Simulation summary

Calculations on the gas-phase dissociative electron attachment e⁻ + AlMe2(PH3) → AlMe2⁻ + PH3 with ωB97M-V//ωB97X-D3(BJ) (remark: not checked against measurements) yield a reaction threshold energy from thermochemistry at 0 K of -0.60 eV.

With LAK + Boltzmann transport with a constant relaxation time, we obtain for tetragonal CaCu₄Al₈ (space group I4/mmm, #139) (DFT-r2SCAN optimised crystal structure) (remark: the same calculation in r2SCAN missed its lab check on Hall coefficients for a constant mean free path) a 295 K ordinary Hall coeff. (low field, B along a, − for electrons, + for holes) of 6.37 ×10⁻¹⁰ m³/C, an ordinary Hall coefficient R0 in the low-field limit (T = 295 K, H ∥ c, negative for electrons) of 2.41 ×10⁻¹⁰ m³/C and an orientation-averaged normal Hall coefficient at 295 K (low field, negative for n-type conduction) of 5.05 ×10⁻¹⁰ m³/C.

With transition-state theory on r2SCAN+rVV10, we obtain for tetrakis(dimethylamido)hafnium adsorbed on a full inhibitor layer of 3-hexyne (bound by hexyne → C6H9* + H*; 2.6 per nm²), less one molecule per cell, on clean C54-TiSi₂(001) (in-plane cell area 1.57 nm²) (remark: not checked against measurements; the slab has a lower form; with estimated vibrations) an Arrhenius activation energy for molecular desorption (250 °C) of 1.86 eV, a log10 of the pre-exponential for desorption of the adsorbed molecule without reaction, in s⁻¹, at 250 °C of 24.1, a log10 k_des (k_des in s⁻¹) for desorption of the intact molecule at 150 °C of 1.9, a log10 k_des (k_des in s⁻¹) for desorption of the intact molecule at 250 °C of 6.1 and a log10 k_des (k_des in s⁻¹) for desorption of the intact molecule at 350 °C of 9.0.

Calculations on the jump of one solute Sb atom into a neighboring Al vacancy in Al (space group Fm-3m) (2.83 Å jump with fractional vector 0, 0.5, 0.5) with DFT (PBEsol) (remark: not checked against measurements) yield a migration energy Em of 0.29 eV.

Calculations on F on O's site next to interstitial F in InGaZnO4 (space group P2/m) (Ga and Zn ordered in rows, charge +2, spin 1, on the O site with 2 Ga and 2 Zn at a mean 1.99 Å, about C1 symmetry, nucleus: In with 6 O at 2.15 to 2.24 Å, 3.08 Å from the atom with the most spin) with HSE06 hybrid DFT (remark: the defect's images may have set the spin's place) yield a ¹¹⁵In nuclear quadrupole coupling constant of 188 MHz, a nuclear quadrupole coupling asymmetry η of 0.52, a Voronoi spin population of the atom of -0.003 electrons, a s contribution to the site's PAW-sphere spin magnetisation of -0.001 electrons and a p-orbital spin population in the atom's PAW sphere of -0.002 electrons.

With r2SCAN meta-GGA, we obtain for Ta on Cu's site in CuAl2 (space group I4/mcm) (remark: not checked against measurements) a solution energy of Ta relative to bulk Ta and bulk Cu of 2.17 eV.

With r2SCAN+SOC, we obtain for tetragonal YPd₂Si₂ (space group I4/mmm, #139) (DFT-r2SCAN optimised crystal structure) an areal ballistic conductance for transport normal to the (001) plane of 0.816 ×10¹⁵ S/m², an areal ballistic conductance for transport normal to the (100) plane of 0.556 ×10¹⁵ S/m², an areal ballistic conductance for transport normal to the (110) plane of 0.542 ×10¹⁵ S/m², an areal ballistic conductance for transport normal to the (101) plane of 0.618 ×10¹⁵ S/m² and an areal ballistic conductance for transport normal to the (111) plane of 0.568 ×10¹⁵ S/m².

Calculations on a surface O atom (bonded to H and 2 Al, and to Ga of the adsorbate; donating 2 H bonds to O; level with the adsorbate-free surface's top heavy atom) beside intact adsorbed GaCl on hydroxylated alpha-phase Al₂O₃ (0001) with 15.3 × 10¹⁴ bridging OH groups per cm² (adsorbate coverage of 0.73 per nm²) with r2SCAN on r2SCAN+rVV10 geometries (remark: partly dissociated, with a bond stretched by over 18%) yield a Q_Bader of O (ground state) of -1.48 e and a final-state partial charge on O from Bader analysis, including the charge of the core hole of -0.93 e.

With PBE0-D3(BJ), we obtain for gaseous AlHI2 an Al-H bond distance, center to ligand of 1.568 Å, an Al-I bond distance, center to ligand of 2.459 Å, an IAO charge on the central Al of 0.57 e and a Bader partial charge on the Al centre of 2.17 e.

With HSE06 hybrid DFT, we obtain for a vacant N site close to the coherent, pseudomorphic Al₀.₂₅Ga₀.₇₅N/GaN(0001) interface (depth 6.2 Å in GaN, interface 2 = N-polar (000-1) GaN meeting Al₀.₂₅Ga₀.₇₅N, 4 Ga nearest neighbours) (remark: one site in one model) a net spin moment of the cell at charge +1 of 0.00 Bohr magnetons and a minimum Ga–Ga distance across the vacancy (q = +1) of 3.21 Å.

Calculations on a free-standing 1.06 nm diameter [111] nanowire of cubic Rh (elemental rhodium) (space group Fm-3m, #225) (periodic cell containing 42 atoms) with RPBE on rescaled r2SCAN geometries (remark: functionals differ widely on its moments) yield a N(EF) of 1.77 states/(eV atom).

With transition-state theory on ωB97M-V, we obtain for the gas-phase reaction Ga(acac) + H2O → Ga(OH) + Hacac (acac: acetylacetonato) (remark: not checked against measurements; the saddle lies below the separated products; the barrier from the reactants' complex may be much higher) a log10 of the pseudo-first-order rate constant in s⁻¹ at 100 Pa of co-reactant and 200 °C of 0.9, a log10 of the pseudo-first-order rate constant in s⁻¹ at 100 Pa of co-reactant and 300 °C of 1.2 and a log10 of the pseudo-first-order rate constant in s⁻¹ at 100 Pa of co-reactant and 400 °C of 1.4.

With HSE06 hybrid DFT, we obtain for the point defect Si_N in monoclinic ordered In₀.₁₂₅Al₀.₈₇₅N (space group Cm, #8) (ordered compound, not a random alloy, Wyckoff site 2a, 4 × Al at d_avg = 1.94 Å) a distance between Si and its nearest neighbor Al in the -1 charge state of 2.26 Å and a displacement of Si from the lattice site in charge state -1 of 0.08 Å.

With rev-vdW-DF2, we obtain for a 3-layer stack of MoS2 in AbA BcB AbA stacking (sites lettered from the bottom, anions in capitals, in an applied vertical field D/ε0, positive upward, atoms held fixed, steps are vacuum above minus below, without the applied field's own drop) (remark: not checked against measurements) a dipole potential step at E_ext = -2 V/nm of -3138.1 mV, a dipole potential step at E_ext = -1 V/nm of -1568.6 mV, a dipole potential step at E_ext = -0.4 V/nm of -627.5 mV, a dipole potential step at E_ext = 0 V/nm of 0.0 mV, a dipole potential step at E_ext = 0.4 V/nm of 627.5 mV and a dipole potential step at E_ext = 1 V/nm of 1568.7 mV.

Calculations on an F atom (bonded to B, and to Ru of the surface) of intact adsorbed BF3 on Ru(0001) with a quarter monolayer of atomic oxygen adsorbed at hcp hollows in a (2×2) arrangement (adsorbate coverage of 0.99 per nm²) with r2SCAN+rVV10 yield a F-B bond distance of 1.48 Å, a F(adsorbate)-Ru(surface) bond distance of 2.27 Å and a height z (z = 0 at the top heavy atom of the adsorbate-free surface) of 1.0 Å.

Calculations on the aqueous cleavage of the Si-O bond of Si(OH)3-OAl(OH)3⁻ (a cluster model of a silicate of Al) by F⁻ (3 additional explicit H₂O, etchant at 1 mol L⁻¹, associative reaction path) with ωB97M-V/SMD//B3LYP-D4 (remark: this method missed its lab check; continuum solvation is poor at so high a charge; the metal has fewer neighbors than in many solids, so may react far more easily than its film; the metal may hold too few waters; forms with a further bridge, which can be much lower, were left out) yield a gas-phase electronic energy component of the Gibbs free energy of activation at 25 °C of 220.7 kJ mol⁻¹, a continuum solvation term of the activation Gibbs energy ΔG‡ at 25 °C of -205.7 kJ mol⁻¹, a ZPE correction to the activation free energy at 25 °C of 15.7 kJ mol⁻¹, a thermal enthalpy contribution to ΔG‡ at 25 °C of -10.0 kJ mol⁻¹ and an activation entropy term −TΔS‡ at 25 °C of 79.2 kJ mol⁻¹.

Calculations on the point defect N_O in corundum-type gallium sesquioxide (charge state -1, free-carrier scattering neglected, directionally averaged) with PBEsol (partly with r2SCAN force constants) + T-matrix and Boltzmann transport (remark: the same calculation in r2SCAN missed its lab check on dopants that give free carriers; the defect's scattering is probably a little low) yield a defect concentration for a 10% reduction in lattice thermal conductivity at 300 K of 5.7e+20 per cm³.

Calculations on the point defect Pᵢ in tetragonal ordered Ge₀.₂₅Si₀.₇₅ (space group P-4m2, #115) (alloy with ordered site occupancies) with DD-RSH-CAM (remark: a lower state may be missing; a charge may not be stable; this method missed its lab check) yield a (+1/0) donor level above the valence band of 0.44 eV, a (+1/0) donor level below the conduction band of 0.45 eV, a (0/-1) acceptor level above the valence band of 0.51 eV and a (0/-1) acceptor level below the conduction band of 0.38 eV.

With harmonic transition-state theory on RPBE//rev-vdW-DF2, we obtain for CH₃C* dissociation to CH₃* and C* over Si-terminated tetragonal WSi₂ (112) (remark: the surface itself rearranges) a log10 of the reverse rate constant in s⁻¹ at 300 °C, per site at unit coverages of -4.5.

With RPBE ΔSCF on r2SCAN+rVV10 geometries, we obtain for a surface Mo atom (bonded to 2 O and 10 Mo, and to C of the adsorbate; 1.0 Å below the adsorbate-free surface's top heavy atom; one of 2 alike) beside intact adsorbed CoCp(CO)2 on 0.5 ML O(3-fold hollow)/Mo(110)-(2×1) (adsorbate coverage of 0.89 per nm²) (remark: its lab check passed, but had no case like this) a Mo 3d5/2 core-level binding energy (CLBE, Fermi-level reference, aligned to one measured peak) of 228.18 eV and a ΔBE(Mo 3d5/2) vs. the substrate peak of 0.28 eV.

With r2SCAN+rVV10, we obtain for AcOH adsorbed on the bare GaN(10-10) surface (coverage 1.01 per nm², reacted: split into C2H3O2 (on Ga) and H (on N), 1 O-H bond opened) (remark: not checked against measurements; other products may be lower) a reaction energy for chemisorption from the gas, with reaction at the surface (negative = exothermic) of -3.71 eV.

Calculations on the recoil ejection of SiH2 from the surface of H-terminated Si₀.₅Ge₀.₅(100)-(2×1) (one H per dimer atom) after addition of 0.8 HCl per nm² (6.202 eV of recoil energy imparted along the outward normal to the entire SiH₂ moiety, attached via 2 Si–Si bonds with its Si lying 1.84 Å beneath the topmost atom, 1.22 nm² simulation cell, 0 K, single run) with r2SCAN molecular dynamics yield a maximum pull-back force F_max(SiH₂) of 3.61 eV/Å, a SiH₂ rise at max. force of 1.06 Å, an outgoing polar angle θ_out of SiH₂ at the point of escape of 14 °, an E_trans,∥(SiH₂) on clearing the surface of 0.01 eV, a ro-vibrational KE of SiH₂ upon detachment from the surface of 0.06 eV and a lattice kinetic energy as the departing SiH₂ clears the slab of 0.66 eV.

Calculations on an O atom (bonded to 2 In and 2 Zn at 1.98 to 2.17 Å) in a-InGaZnO (In:Ga:Zn = 3:1:2) (pristine structure from quench run 2) with HSE06 on r2SCAN geometries (remark: such values missed their lab check; a learned potential made the glass; the sign means little, as η is near 1) yield an electric quadrupole coupling constant C_Q of the O-17 nucleus of 3.23 MHz.

With detailed balance with unit sticking on optB88-vdW//rev-vdW-DF2, we obtain for Co(0001) with adsorbed HCHO (remark: the same calculation in rev-vdW-DF2 missed its lab check on binding energies) a log10 of the rate constant for desorption in s⁻¹ at 200 °C of 6.6, a log10 of the rate constant for desorption in s⁻¹ at 300 °C of 8.4 and a log10 of the rate constant for desorption in s⁻¹ at 400 °C of 9.6.

With r2SCAN+SOC, we obtain for tetragonal Mg₂TiIr₅B₂ (space group P4/mbm, #127) (DFT-r2SCAN optimised crystal structure) a mean Fermi velocity vF of 5.28 ×10⁵ m/s.

Calculations on an isolated pair of neutral He and In atoms (lowest electronic state found, relative to the separate atoms) with scalar-relativistic PBE0 (remark: not checked against measurements) yield an interaction energy ΔE_int at 0.7 Å of 83.49 eV, an interaction energy ΔE_int at 0.8 Å of 53.83 eV, an interaction energy ΔE_int at 0.9 Å of 34.97 eV, an interaction energy ΔE_int at 1 Å of 22.82 eV, an interaction energy ΔE_int at 1.1 Å of 15.03 eV and an interaction energy ΔE_int at 1.2 Å of 10.02 eV.

With ωB97M-V without VV10//ωB97X-D3(BJ), we obtain for gaseous RhH(PF3)4 (name: hydridotetrakis(trifluorophosphine)rhodium) a permanent dipole moment of 0.41 D.

Calculations on the etch step (*Ge)2(*GeH)GeH + H2O(g) + NH3(g) → (*Ge)2(*GeH)Ge(OH) + H2(g) + NH3(g) (H2O replacing H, with NH3 as the proton's relay) on germanium (100) surface in the 2×1 reconstruction with one hydrogen atom at each end of every dimer (A_cell = 1.28 nm²) with r2SCAN+rVV10 (remark: not checked against measurements) yield an E_coads (both molecules before reaction, negative when bound) of -0.72 eV, a net energy change from isolated reactants to isolated products of -0.01 eV, a reaction energy ΔEr (free reactants to adsorbed products, desorption excluded) of -0.46 eV and an E(both gaseous products desorbed) − E(both adsorbed) of 0.45 eV.

With r2SCAN-D4//ωB97X-D3(BJ), we obtain for the gas-phase dissociative electron attachment e⁻ + RhCp(CO)(PH3) → Rh(CO)(PH3)⁻ + Cp (remark: not checked against measurements) a reaction threshold energy from thermochemistry at 0 K of 2.04 eV.

Calculations on interstitial B in As2Se3 (space group C2/m) (with the pure elements as reservoirs) with rev-vdW-DF2 with HSE06 band edges (remark: a lower state may be missing; not checked against measurements) yield a defect formation energy at mid-gap of 0.63 eV and a most stable charge state with the Fermi level at midgap of 1 e.

Calculations on an In atom (with a share of the trapped electrons; neighbours O at 2.06, 2.07, 2.26 and 2.32 Å; nearest metal In at 2.92 Å; 5.35 Å from the defect) at interstitial H (charge -1; as a hydroxyl; nearest metals In at 2.5 Å, In at 2.6 Å, In at 2.6 Å, Ga at 2.9 Å and In at 3.0 Å) in a-InGaZnO (In:Ga:Zn = 1:2:1) with r2SCAN meta-GGA (remark: not checked against measurements; a learned potential made the glass; it may ionize in a larger cell; metals trap two of the electrons, and in HSE06 such forms are almost never as stable as charge +1; includes a lasting rearrangement of the glass; without the cell's charged background, about 0.2 eV higher per unit of positive charge; with the core hole its sign may differ) yield an initial-state chemical shift of the In 1s binding energy from its mean in the defect-free film of 0.38 eV and an In 1s binding energy shift without final-state effects, relative to the same atom in the absence of the defect of 0.17 eV.

Calculations on the Σ73 (830)[001] symmetric tilt grain boundary in fcc Cu with r2SCAN + Landauer transport (remark: this method missed its lab check) yield an ASR (area-specific resistance) of 0.154 fΩ m², an electron reflection coefficient R (mean) of 15.0 % and a Landauer conductance per unit area of 0.9765 ×10¹⁵ S/m².